First-principles data

With PBEsol+SOC, we obtain for magnetite (Fe3O4) (under 20 GPa) (remark: doubtful: the run may have ended in a false, metastable or unconverged electronic or spin state) a highest spin moment of any atom of 3.234 Bohr magnetons. As measured, Fe3O4 (Fd-3m) at ambient pressure has an ordered moment of 3.6 μB (single crystal, for Fe, 298 K, B (octahedral) site, possibly 1.2% Ti, room temperature uncertain).
With RPA@r²SCAN, we obtain for Hf2Ru (space group P-3m1) an E_f of -0.32 eV atom⁻¹.
With DFT (PBEsol), we obtain for Au2CuSn (space group Pm) a Cu-site bond length averaged over the 7 nearest neighbours of 2.712 Å.
With r²SCAN+D3(BJ)-ATM, we obtain for BaGeTeO6 (space group P-6c2) a calculated E_g^dir of 4.193 eV.